Task: estimate the HSE result for BaMg2Ga2N4 (Cm, #8).
Answer: calculated bandgap 3.19 eV